Calculated properties

When tetragonal Sc5AuCu4 (P4/mmm, no. 123) is calculated with r²SCAN, the enthalpy of formation is -0.40 eV per atom.